* HfO$_{2}$($\bar{1}$11) (monoclinic, hydroxylated, 2.3 terminal OH + 2.3 bridging OH + 2.3 H$_{2}$O per nm²), O atom (bonded to C; accepting an H bond from O; one of 5 alike) of intact adsorbed Mo(CO)6, coverage 0.76 per nm²: r²SCAN ΔSCF on r²SCAN+rVV10 geometries (remark: not checked against measurements) core-level O 1s binding-energy shift relative to O bonded to C in gaseous hexacarbonylmolybdenum -0.47 eV, initial-state part of the O 1s shift (relative to O bonded to C in gaseous hexacarbonylmolybdenum) 0.34 eV, final-state (screening) part of the O 1s shift (relative to O bonded to C in gaseous hexacarbonylmolybdenum) -0.81 eV
* hydrolytic Si–N scission mediated by aqueous HF in a Si(NHSiH$_{3}$)$_{3}$-NH$_{2}$ cluster representing silicon nitride, 3 further explicit waters, etchant at 1 mol/L, associative path: B3LYP-D4/C-PCM (remark: this method missed its lab check; another of the molecules may react from a side branch more easily; ωB97M-V's Si-N barriers are far below those from measured etch rates) Gibbs free energy increase at 25 °C between the two points that define the ωB97M-V barrier 56.0 kJ/mol
* MgF$_{2}$(110), ligand transfer F* + SiCl4 → Cl* + SiFCl3, which hands Cl to a top Mg atom (originally bonded to 5 F), 1.58 nm² cell: rev-vdW-DF2//r²SCAN+rVV10 (remark: not checked against measurements) E$_{ads}$ before reaction (negative = bound) -0.57 eV, final-state energy before desorption, relative to the separated reactants -0.14 eV
* N$_{2}$H$_{4}$(ads) on C$_{2}$H$_{5}$-precovered Ru(10$\bar{1}$5) with a C$_{2}$H$_{5}$ areal density of 5.9 × 10^14 cm⁻², 1.35 nm² cell: r²SCAN+rVV10//rev-vdW-DF2 (remark: the same calculation in rev-vdW-DF2 missed its lab check on clean surfaces; the layer has a lower arrangement that the search missed; the search may have missed a lower arrangement of the layer) E$_{ad}$ (negative = bound) -1.16 eV, change in adsorption energy relative to the clean surface (positive = weaker binding) 1.08 eV
* vitreous Ga$_{2}$O$_{3}$, reaction Ga-O + HBr → Ga-Br + H-O of one molecule with one Ga-O bond, at one 2.01 Å bond picked as typical, with the attacked Ga bonded to 6 O, and the leaving O to 3 Ga at angles of 112° and 136° to the bond, before the molecule comes: r²SCAN+rVV10 (remark: a learned potential made the glass) net atomic charge on the attacked Ga (Bader) 2.02 e, net atomic charge of the leaving O from Bader analysis -1.30 e
* 4H-SiC, complex formed by interstitial nitrogen and a carbon interstitial, in its lowest form at each charge: DD-r²SCAN (remark: not checked against measurements) lowest principal value of the elastic dipole tensor for q = +1, E$_{F}$ = E$_{VBM}$ (positive = expansive) 5.3 eV, intermediate principal value of the force dipole tensor (elastic dipole, positive for dilation of the crystal) in the +1 charge state, E$_{F}$ at the valence band top 13.7 eV, highest elastic dipole principal value for the defect with charge +1, Fermi level at the top of the valence band (expansion positive) 62.9 eV
* AuAl2 (space group Fm-3m), Be on Al's site, rich limits set by the pure elements or spontaneous vacancies, ignoring other compounds: PBEsol on r²SCAN geometries (remark: not checked against measurements) heat of solution of bulk beryllium at the Au-rich limit 0.25 eV, heat of solution of bulk beryllium at the Al-rich limit 0.93 eV
* reaction HF* → F* + H* on Ru/Si-terminated CsCl-type RuSi(110) precovered with 14.4 F per nm², 0.97 nm² cell: rev-vdW-DF2 (remark: this method missed its lab check on clean surfaces' barriers; the layer has a lower arrangement that the search missed; the surface itself rearranges; counts from the reactant's rearranged layer; the search may have missed a lower arrangement of the layer; may include a further rebuilding of the surface; the layer is metastable; it binds differently on the clean surface) transition-state destabilization relative to the clean surface, both energies referenced to the gas (positive = less stable) 0.80 eV